Calculated properties

* Zr3CrAl2C2 (P3m1): r2SCAN near-Fermi-level density of states (DOS, window half-width ≈ 0.4 eV) 0.383 states/eV per atom, degree of spin polarisation around EF 10.56 %, maximum local spin moment 2.167 μ_B
* Sn4S7Te (Pm): HSE06+D3(BJ) near-Fermi-level density of states (DOS, window half-width ≈ 0.4 eV) 0.044 states/eV per atom
* Mn3N2 (trimanganese dinitride) (P4/mmm), substitutional Ti impurity at the Mn site (TiMn) (5-fold site), 1 in every 24 substituted: PBEsol near-Fermi-level density of states (DOS, window half-width ≈ 0.4 eV) 0.634 states/eV per atom, degree of spin polarisation around EF 0.31 %, net spin magnetization integrated over the cell 2.163 μ_B, maximum local spin moment 2.519 μ_B
* HgSb2 (P-3m1): TM near-Fermi-level density of states (DOS, window half-width ≈ 0.4 eV) 0.358 states/eV per atom
* Nb2Ga (I4/mmm): N12 near-Fermi-level density of states (DOS, window half-width ≈ 0.4 eV) 0.881 states/eV per atom
* Nb3Si2 (P4/mbm), Sr substituting for Nb (6-fold site), 1 in 18: PBEsol near-Fermi-level density of states (DOS, window half-width ≈ 0.4 eV) 0.538 states/eV per atom
* La2Pd7PtAl6 (Pm): r2SCAN near-Fermi-level density of states (DOS, window half-width ≈ 0.4 eV) 0.437 states/eV per atom, LaPt4Al3–LaPd4Al3 mixing energy (R-3m endmembers as reference) 9.875 meV/atom
* NpAsSe (P4/nmm), neutral Np vacancy, 24-atom cell: r2SCAN near-Fermi-level density of states (DOS, window half-width ≈ 0.4 eV) 0.617 states/eV per atom, degree of spin polarisation around EF 66.20 %, net spin magnetization integrated over the cell 23.52 μ_B, maximum local spin moment 3.529 μ_B
* MgYIr4 (F-43m), neutral Ir-on-Mg antisite defect (IrMg), 24-atom simulation cell: OFR2 near-Fermi-level density of states (DOS, window half-width ≈ 0.4 eV) 0.901 states/eV per atom
* Zr5In3 (Cmmm), Mg substituting for In (next to 4 In and 8 Zr), 16.7% Mg: r2SCAN+SOC near-Fermi-level density of states (DOS, window half-width ≈ 0.4 eV) 0.872 states/eV per atom
* MgGa3 (Pm-3m): vdW-DF-cx (remark: doubtful) near-Fermi-level density of states (DOS, window half-width ≈ 0.4 eV) 0.430 states/eV per atom
* Ni6ZnGa8 (R-3): r2SCAN+rVV10 near-Fermi-level density of states (DOS, window half-width ≈ 0.4 eV) 0.316 states/eV per atom
* Co3Pt2Cu7 (P2/m): r2SCAN near-Fermi-level density of states (DOS, window half-width ≈ 0.4 eV) 0.452 states/eV per atom, degree of spin polarisation around EF -34.73 %, maximum local spin moment 2.042 μ_B, Co5Cu7–Pt5Cu7 mixing energy (Cmmm endmembers as reference) -52.03 meV/atom
* BaPt2In (P6_3/mmc), substitutional Sr impurity at the Ba site (SrBa), 1 in every 8 substituted: PBEsol (remark: doubtful) near-Fermi-level density of states (DOS, window half-width ≈ 0.4 eV) 0.401 states/eV per atom
* Mg2VO4 (Fd-3m), substitutional Pd impurity at the Mg site (Pd_Mg), 1 in every 16 substituted: PBEsol+U near-Fermi-level density of states (DOS, window half-width ≈ 0.4 eV) 0.180 states/eV per atom, degree of spin polarisation around EF 84.16 %, net spin magnetization integrated over the cell 6 μ_B, maximum local spin moment 1.246 μ_B
* Mo2Ru3Co3 (Amm2): HSE06 near-Fermi-level density of states (DOS, window half-width ≈ 0.4 eV) 0.507 states/eV per atom